Simulation summary

formula  space group  case  functional  remark  result
trigonal Co$_2$Rh  P$\bar{3}$m1  (10$\bar{1}$0) slab, 9.0 Å thin film  DFT-PBE  -  near-Fermi-level density of states (DOS, window half-width ≈ 0.2 eV) 1.314 states/eV per atom; spin polarization near the Fermi level -48.18 %; largest local spin magnetic moment μ$_{spin}$ 1.928 μ_B
hexagonal AlSrSi  P$\bar{6}$m2  (11$\bar{2}$0) slab, 8.5 Å thin film  WC  -  near-Fermi-level density of states (DOS, window half-width ≈ 0.2 eV) 0.477 states/eV per atom
δ-WN  P-6m2  (11-20) surface, 14.3 Å film  DFT-PBE  -  near-Fermi-level density of states (DOS, window half-width ≈ 0.2 eV) 0.522 states/eV per atom
orthorhombic Hf$_3$C$_2$N  Immm  (001) slab, 14.6 Å thin film  DFT-PBE  -  near-Fermi-level density of states (DOS, window half-width ≈ 0.2 eV) 0.352 states/eV per atom
cubic PbCdPt  F$\bar{4}$3m  (110) slab, 11.5 Å thin film  DFT-PBEsol  -  near-Fermi-level density of states (DOS, window half-width ≈ 0.2 eV) 0.511 states/eV per atom
orthorhombic Sn$_2$Ni$_3$  -  (001) slab, 8.2 Å thin film  PW91  -  near-Fermi-level density of states (DOS, window half-width ≈ 0.2 eV) 0.764 states/eV per atom
TiMoN  Imma  (100) surface, 6.2 Å film  optB88-vdW  -  near-Fermi-level density of states (DOS, window half-width ≈ 0.2 eV) 0.772 states/eV per atom
monoclinic TiHfGe$_2$Si$_2$  C2  (100) slab, 8.8 Å thin film  DFT-PBE  -  near-Fermi-level density of states (DOS, window half-width ≈ 0.2 eV) 0.504 states/eV per atom
tetragonal Al$_4$CuRu  I422  (100) slab, 8.9 Å thin film  DFT-r2SCAN  -  near-Fermi-level density of states (DOS, window half-width ≈ 0.2 eV) 0.503 states/eV per atom
orthorhombic PtSi  Pnma  -  DFT (LDA)  -  near-Fermi-level density of states (DOS, window half-width ≈ 0.2 eV) 0.245 states/eV per atom
monoclinic Al$_2$Cu$_3$  C2/m  (001) slab, 4.2 Å thin film  DFT-PBEsol  -  near-Fermi-level density of states (DOS, window half-width ≈ 0.2 eV) 0.453 states/eV per atom
HfPtGe2  Pmn21  (100) surface, 7.7 Å film  DFT-PBEsol  -  near-Fermi-level density of states (DOS, window half-width ≈ 0.2 eV) 0.634 states/eV per atom
monoclinic Al$_4$Ni$_3$  C2/m  (001) slab, 13.7 Å thin film  AM05  doubtful  near-Fermi-level density of states (DOS, window half-width ≈ 0.2 eV) 0.510 states/eV per atom
tetragonal AlFeCo$_2$  P4/mmm  (110) slab, 4.0 Å thin film  DFT-PBEsol  -  near-Fermi-level density of states (DOS, window half-width ≈ 0.2 eV) 1.208 states/eV per atom; spin polarization near the Fermi level -56.08 %; largest local spin magnetic moment μ$_{spin}$ 2.834 μ_B
3R-niobium disulfide  -  2D slab, 3L  MS2  -  near-Fermi-level density of states (DOS, window half-width ≈ 0.2 eV) 0.842 states/eV per atom
monoclinic Ni$_2$PtFe$_3$  C2/m  (100) slab, 15.3 Å thin film  DFT-PBEsol  -  near-Fermi-level density of states (DOS, window half-width ≈ 0.2 eV) 0.749 states/eV per atom; spin polarization near the Fermi level -48.76 %; largest local spin magnetic moment μ$_{spin}$ 2.979 μ_B